Calculated properties

Cd4SSeTe2 (P3m1) by PBEsol+D3(BJ) → G_Hill 11.84 GPa, VRH-averaged elastic modulus E 33.22 GPa, elastic constant C11 72.37 GPa, elastic constant C12 50.69 GPa, elastic constant C13 45.36 GPa
Ti6AgGa (P-6m2) by PBEsol → G_Hill 43.99 GPa, VRH-averaged elastic modulus E 118.2 GPa, elastic constant C11 185.1 GPa, elastic constant C12 114.6 GPa, elastic constant C13 79.27 GPa, elastic constant C33 221.6 GPa
WSi3O8 (Immm) by PBEsol → G_Hill 170.3 GPa, VRH-averaged elastic modulus E 425.6 GPa, VRH Poisson's ratio 0.250, longitudinal wave speed cL in a polycrystal 9.023 km s⁻¹, transverse acoustic velocity vT in polycrystalline form 5.211 km s⁻¹, Debye temperature from elastic constants 836.1 K
Sr4CdHgAs4 (Cm) by PET-MAD-S 1.6 (machine-learned potential) → G_Hill 20.58 GPa, VRH-averaged elastic modulus E 52.63 GPa, highest zone-center phonon frequency of the computed cell 176.6 1/cm, Sr2CdAs2–Sr2HgAs2 mixing energy (Cmc21 endmembers as reference) 0.243 meV per atom, VRH Poisson's ratio 0.279, longitudinal wave speed cL in a polycrystal 3.481 km s⁻¹
Ba3OS2 (P-3m1) by MACE-MPA-0 (machine-learned potential) → G_Hill 18.92 GPa, VRH-averaged elastic modulus E 49.33 GPa, elastic constant C11 63.46 GPa, elastic constant C12 37.52 GPa, elastic constant C13 26.55 GPa, elastic constant C33 68.49 GPa
Sc5YN6 (P-3m1) by r2SCAN → G_Hill 156.5 GPa, VRH-averaged elastic modulus E 373.5 GPa, elastic constant C11 412.9 GPa, elastic constant C12 101.0 GPa, elastic constant C13 92.29 GPa
In2GaAlSb2As2 (P1) by PBEsol → G_Hill 28.63 GPa, VRH-averaged elastic modulus E 73.09 GPa, highest zone-center phonon frequency of the computed cell 336.8 1/cm, In2GaAlAs4–In2GaAlSb4 mixing energy (I-4 endmembers as reference) 11.63 meV per atom, VRH Poisson's ratio 0.276, empirical-model Hv 4.323 GPa
CdY3N (Pmmm) by PET-OMat-S (machine-learned potential) → G_Hill 33.86 GPa, VRH-averaged elastic modulus E 85.69 GPa, VRH Poisson's ratio 0.265, longitudinal wave speed cL in a polycrystal 4.313 km s⁻¹, transverse acoustic velocity vT in polycrystalline form 2.438 km s⁻¹, Debye temperature from elastic constants 284.2 K
ScAl2In3Se6 (Cm) by PBEsol → G_Hill 25.83 GPa, VRH-averaged elastic modulus E 66.18 GPa, highest zone-center phonon frequency of the computed cell 315.2 1/cm, ScInSe2–AlInSe2 mixing energy (R3m endmembers as reference) 19.66 meV per atom, VRH Poisson's ratio 0.281, longitudinal wave speed cL in a polycrystal 3.942 km s⁻¹
anti-Ruddlesden-Popper Ca4P2O by PET-OMAD-S (machine-learned potential) → G_Hill 45.80 GPa, VRH-averaged elastic modulus E 110.9 GPa, elastic constant C11 140.4 GPa, elastic constant C12 25.65 GPa, elastic constant C13 29.88 GPa, elastic constant C33 123.6 GPa
Sr2MnPbTe4 (P2/m) by PET-OMat-S (machine-learned potential) → G_Hill 18.05 GPa, VRH-averaged elastic modulus E 46.58 GPa, VRH Poisson's ratio 0.290, longitudinal wave speed cL in a polycrystal 3.255 km s⁻¹, transverse acoustic velocity vT in polycrystalline form 1.769 km s⁻¹, Debye temperature from elastic constants 181.2 K
In3Ga3AlAs7 (R3m) by PBEsol → G_Hill 33.04 GPa, VRH-averaged elastic modulus E 84.15 GPa, elastic constant C11 110.3 GPa, elastic constant C12 39.70 GPa, elastic constant C13 33.66 GPa, elastic constant C33 123.2 GPa
LaH2I (P-3m1) by PET-MAD-S 1.6+D3(BJ) (machine-learned potential) → G_Hill 18.98 GPa, VRH-averaged elastic modulus E 47.15 GPa, elastic constant C11 96.68 GPa, elastic constant C12 25.56 GPa, elastic constant C13 6.40 GPa, elastic constant C33 38.64 GPa
WRu2Ag (Ama2) by MACE-MPA-0 (machine-learned potential) → G_Hill 76.66 GPa, VRH-averaged elastic modulus E 208.8 GPa, VRH Poisson's ratio 0.362, longitudinal wave speed cL in a polycrystal 5.084 km s⁻¹, transverse acoustic velocity vT in polycrystalline form 2.367 km s⁻¹, Debye temperature from elastic constants 321.9 K
Ba2Hg3Ga (Pmm2) by PET-OMat-S (machine-learned potential) (remark: doubtful: it relaxed to a cell whose proportions differ from the given one's by over 8%) → G_Hill 8.26 GPa, VRH-averaged elastic modulus E 22.04 GPa, VRH Poisson's ratio 0.335, longitudinal wave speed cL in a polycrystal 2.056 km s⁻¹, transverse acoustic velocity vT in polycrystalline form 1.024 km s⁻¹, Debye temperature from elastic constants 106.4 K
Cu2CdSnS2Te2 (Fmm2) by PET-OMat-S (machine-learned potential) → G_Hill 19.64 GPa, VRH-averaged elastic modulus E 52.25 GPa, VRH Poisson's ratio 0.330, longitudinal wave speed cL in a polycrystal 3.794 km s⁻¹, transverse acoustic velocity vT in polycrystalline form 1.910 km s⁻¹, Debye temperature from elastic constants 214.9 K
IrNiCu2 (P4mm) by PET-OMat-S (machine-learned potential) → G_Hill 79.65 GPa, VRH-averaged elastic modulus E 209.3 GPa, elastic constant C11 306.6 GPa, elastic constant C12 126.6 GPa, elastic constant C13 154.9 GPa, elastic constant C33 215.1 GPa
CaSiF6 (Fm-3m) by AM05 → G_Hill 28.06 GPa, VRH-averaged elastic modulus E 73.58 GPa, elastic constant C11 165.3 GPa, elastic constant C12 14.61 GPa, elastic constant C44 12.36 GPa
Ba3SrSn2S8 (C2) by MACE-MPA-0 (machine-learned potential) → G_Hill 14.27 GPa, VRH-averaged elastic modulus E 36.56 GPa, highest zone-center phonon frequency of the computed cell 333.3 1/cm, Sr2SnS4–Ba2SnS4 mixing energy (Ama2 endmembers as reference) -0.693 meV per atom, VRH Poisson's ratio 0.281, longitudinal wave speed cL in a polycrystal 3.480 km s⁻¹
ZnHg2Te3 (I2_12_12_1) by Stillinger-Weber (force field) → G_Hill 11.52 GPa, VRH-averaged elastic modulus E 32.21 GPa, highest zone-center phonon frequency of the computed cell 241.8 1/cm, VRH Poisson's ratio 0.399, longitudinal wave speed cL in a polycrystal 2.950 km s⁻¹, transverse acoustic velocity vT in polycrystalline form 1.211 km s⁻¹
Pb5Mg2S5Se2 (R3m) by MACE-MPA-0 (machine-learned potential) → G_Hill 25.35 GPa, VRH-averaged elastic modulus E 65.50 GPa, elastic constant C11 79.17 GPa, elastic constant C12 34.67 GPa, elastic constant C13 40.45 GPa, elastic constant C33 83.51 GPa
Sn3Se3S2Te (P1) by rVV10 → G_Hill 15.46 GPa, VRH-averaged elastic modulus E 40.24 GPa, VRH Poisson's ratio 0.301
Y2In2GaN5 (R-3m) by MACE-MPA-0 (machine-learned potential) → G_Hill 59.28 GPa, VRH-averaged elastic modulus E 157.3 GPa, elastic constant C11 254.1 GPa, elastic constant C12 121.2 GPa, elastic constant C13 81.11 GPa, elastic constant C33 290.6 GPa
LaPtSiN (P4/nmm) by PET-OMat-S (machine-learned potential) → G_Hill 54.32 GPa, VRH-averaged elastic modulus E 144.3 GPa, elastic constant C11 170.9 GPa, elastic constant C12 104.4 GPa, elastic constant C13 118.2 GPa, elastic constant C33 277.0 GPa